compound  space group  system  theory  remark  result
monoclinic ordered Mg₀.₅Cd₀.₂₅Hg₀.₂₅Se  Pm  +1.5% biaxial strain in the (100) plane, other dimensions held  r²SCAN  doubtful  ε∞ (isotropic average) 5.550; static refractive index n(0) averaged over directions 2.356
monoclinic ordered LiGaSe₁.₅S₀.₅  C2  -  r²SCAN  -  ε∞ (isotropic average) 5.154; static refractive index n(0) averaged over directions 2.270
monoclinic ordered SrSe₀.₄S₀.₄Te₀.₂  Cm  -  GGA-PBEsol  -  ε∞ (isotropic average) 5.375; static refractive index n(0) averaged over directions 2.318
monoclinic ordered Mg₀.₆Hg₀.₄Se₀.₆Te₀.₄  Cm  -  r²SCAN  doubtful  ε∞ (isotropic average) 6.706; static refractive index n(0) averaged over directions 2.590
tetragonal NaIn₃P₂S₂  P4̄m2  -  GGA-PBEsol  doubtful  ε∞ (isotropic average) 7.168; static refractive index n(0) averaged over directions 2.677
monoclinic Pb₃CdSe₄ (lead cadmium selenide)  C2/m  -2.25% biaxial strain in the (010) plane, other dimensions held  r²SCAN  doubtful  ε∞ (isotropic average) 15.45; static refractive index n(0) averaged over directions 3.931
monoclinic CaSe₂ (calcium selenide)  C2/c  -  r²SCAN  doubtful  ε∞ (isotropic average) 11.80; static refractive index n(0) averaged over directions 3.436
trigonal Mg₂Cd₄S₃Se₃  P3m1  -1% biaxial strain in the (0001) plane  GGA-PBEsol  doubtful  ε∞ (isotropic average) 5.973; static refractive index n(0) averaged over directions 2.444
triclinic ordered Ta₀.₇₅Nb₀.₂₅NO  P1  -  r2SCAN+D3(BJ)-ATM  -  ε∞ (isotropic average) 8.293; static refractive index n(0) averaged over directions 2.880
CuAgB2S4  I-4  -  GGA-PBEsol  -  ε∞ (isotropic average) 8.470; static refractive index n(0) averaged over directions 2.910; optical birefringence (extraordinary minus ordinary) -0.099
triclinic ordered Mo₀.₇₅W₀.₂₅O₃  P1  +3% biaxial strain in the (001) plane, other dimensions held  r²SCAN  -  ε∞ (isotropic average) 5.092; static refractive index n(0) averaged over directions 2.256
LiZrPdAl  F-43m  -  GGA-PBEsol  doubtful  ε∞ (isotropic average) 21.33; static refractive index n(0) averaged over directions 4.618
monoclinic YScNb₂O₈ (yttrium scandium niobium oxide)  P2  -  r2SCAN+D3(BJ)  -  ε∞ (isotropic average) 4.839; static refractive index n(0) averaged over directions 2.200
cubic BaRaZrSnO₆  F4̄3m  -  DFT-LDA  -  ε∞ (isotropic average) 4.697; static refractive index n(0) averaged over directions 2.167; optical birefringence (extraordinary minus ordinary) 0.000
monoclinic Ca₃Ga₂As₄ (calcium gallium arsenide)  C2/c  -  r²SCAN  doubtful  ε∞ (isotropic average) 9.718; static refractive index n(0) averaged over directions 3.117
orthorhombic InSbS₃  Pnma  -  GGA-PBEsol  -  ε∞ (isotropic average) 10.35; static refractive index n(0) averaged over directions 3.218